Computed values

- 4H-silicon carbide, defect pair of the O interstitial and Ti incorporated on the Si sublattice, 4H polytype, charge -1, spin 1/2, on the quasi-cubic site of Si, about Cs symmetry, nucleus: Si with 4 C at 1.87 to 1.89 Å, 5.21 Å from the atom with the most spin: r²SCAN on HSE06 geometries (remark: this charge is never the stable one; sensitive to the k-mesh; rough, as it's sensitive to the k-mesh; the isotropic part lacks core polarization) ²⁹Si isotropic hyperfine coupling constant -14.3 MHz, axial component b of the ²⁹Si hyperfine tensor (A∥ = a + 2b) -0.81 MHz
- beta-silicon nitride [P6₃/m], defect pair of the O interstitial and Mg incorporated on the Si sublattice, charge -1, spin 1/2, about Cs symmetry, nucleus: Si with 4 N at 1.71 to 1.79 Å, 2.5 Å from the atom with the most spin, mean of 2 alike: DD-PBE0 on HSE06 geometries (remark: the isotropic part lacks core polarization) ²⁹Si isotropic hyperfine coupling constant -3.51 MHz, axial component b of the ²⁹Si hyperfine tensor (A∥ = a + 2b) -2.41 MHz
- silicon, Mg interstitial, charge +1, spin 1/2, about Td symmetry, nucleus: Si with 4 Si at 2.36 to 2.43 Å and 1 Mg at 2.78 Å, 2.78 Å from the atom with the most spin, mean of 6 alike: r²SCAN on HSE06 geometries (remark: probably depends on the cell's size; sensitive to the k-mesh; rough, as it's sensitive to the k-mesh; the isotropic part lacks core polarization) ²⁹Si isotropic hyperfine coupling constant -12.2 MHz, axial component b of the ²⁹Si hyperfine tensor (A∥ = a + 2b) 0.40 MHz